Calculated properties

We ran a collision-limit estimate on ωB97M-V//PBE0-D3(BJ) on the gas-phase reaction HfMe(OMe)3 → HfMe(OMe)2 + OMe (remark: not checked against measurements) and found that its maximum possible log10 k∞ at 200 °C, k∞ in s⁻¹ is -36.4, its maximum possible log10 k∞ at 300 °C, k∞ in s⁻¹ is -26.6 and its maximum possible log10 k∞ at 400 °C, k∞ in s⁻¹ is -19.7.

We ran a collision-limit estimate on CCSD(T)//PBE0-D3(BJ) on the gas-phase reaction PH2(OiPr) → PH2 + OiPr (remark: not checked against measurements) and found that its maximum possible log10 k∞ at 200 °C, k∞ in s⁻¹ is -18.4, its maximum possible log10 k∞ at 300 °C, k∞ in s⁻¹ is -12.0 and its maximum possible log10 k∞ at 400 °C, k∞ in s⁻¹ is -7.4.

When the gas-phase reaction Te(NHtBu)2 → Te(NHtBu) + NHtBu is calculated with a collision-limit estimate on ωB97M(2)//PBE0-D3(BJ) (remark: not checked against measurements), the maximum possible log10 k∞ at 200 °C, k∞ in s⁻¹ is -2.7, the maximum possible log10 k∞ at 300 °C, k∞ in s⁻¹ is 1.5 and the maximum possible log10 k∞ at 400 °C, k∞ in s⁻¹ is 4.4.

We ran a collision-limit estimate on ωB97M(2)//PBE0-D3(BJ) on the gas-phase reaction Ba(OMe)2 → Ba(OMe) + OMe (remark: not checked against measurements) and found that its maximum possible log10 k∞ at 200 °C, k∞ in s⁻¹ is -25.5, its maximum possible log10 k∞ at 300 °C, k∞ in s⁻¹ is -18.2 and its maximum possible log10 k∞ at 400 °C, k∞ in s⁻¹ is -13.1.